As2 Ga1 In1, As primary knock-on atom (PKA), CuAu-type ordered zincblende, Ga_2In_2 first-neighbour shell, 144 atoms, T = 0 K, direction [1 -0.47 -0.69] at 56° to the closest bond, passing 1.2 Å from the In atom 4.8 Å ahead, one MD run with a 13.1 eV recoil by PBEsol on r2SCAN geometries (remark: not checked against measurements) -> potential energy over the perfect crystal's (at the trajectory's highest frame) 8.87 eV
cubic Al1 Sb1 (F-43m, #216), Al primary knock-on atom (PKA), 4-fold coordinated by Sb, 144 atoms in the cell, 0 K, knock-on direction ≈3° from [111] and 3° from an outward bond vector, Sb atom 2.7 Å ahead and 0.1 Å off that line, one run with recoil energy 13.1 eV by PBEsol on r2SCAN geometries (remark: not checked against measurements) -> potential energy over the perfect crystal's (at the trajectory's highest frame) 10.91 eV